Compound & Functional & Remark & Reaction energy with each species adsorbed separately [eV] \\
\hline
step from cyclo[C(C(CH)(CH3))CHCHC(CH3)(O)CHCH]* and O* (initial state) to cyclo[C(C(CH)(CH3))CCHC(CH3)(O)CHCH]* and OH* (final state) on the Ru(10-11) facet & RPBE//rev-vdW-DF2 & not checked against measurements & 0.04 \\
the reaction NHNH* → 2 NH* on Mo(110) & optB88-vdW//rev-vdW-DF2 & not checked against measurements & -2.48 \\